Calculated properties

1. LiAlS2 (I-42d): r2SCANh calculated Eg 4.64 eV
2. Y2NiSi2 (Cmcm): r2SCAN calculated Eg 0.00 eV
3. Cr5Ge3 (I4/mcm): r2SCAN largest site-resolved magnetic moment 3.04 μ_B, μ0M 0.00 T, Fermi-level spin polarization magnitude 0.0 %
4. LuAuO2 (P63/mmc): HSE06 calculated smallest valence-to-conduction band separation at the same k-point 3.58 eV, density 10.62 g/cm3, E_compound − E_competing phases 30 meV per atom
5. Rb3VNF5 (I4/m): r2SCAN+U ΔHf -2.64 eV atom⁻¹
6. MnFeF8 (Imm2): r2SCAN+U V/N 11.6 Å^3/atom
7. OsBP5 (Pc): r2SCAN ΔHf -0.39 eV atom⁻¹
8. Ca2Ni2Zn15 (R-3m): r2SCAN ΔHf -0.20 eV atom⁻¹
9. SrZrN2 (I-42d): HSE06 calculated Eg 3.19 eV
10. NbSeCl3 (P2/c): HSE06 calculated Eg 1.81 eV
11. NaIrP (P4/nmm): r2SCAN V/N 17.7 Å^3/atom
12. NaBaTa2O6 (P4/mmm): r2SCAN, Reuss's bound at 300 K r2SCAN-calculated K_Reuss at 300 K 195.3 GPa